First-principles data

Calculations on monoclinic ordered MgSe0.2S0.8 in C2/m with r²SCAN yield an energy of formation of -1.6 eV per atom.
Calculations on orthorhombic La4Pt3Ag in Pmm2 with r²SCAN yield an energy of formation of -1.0 eV per atom.
With r²SCAN, we obtain for hexagonal SrPd3Ga2 in P6/mmm an energy of formation of -0.8 eV per atom.
Calculations on orthorhombic Sr3Sn5 in Cmcm with r²SCAN yield an energy of formation of -0.6 eV per atom.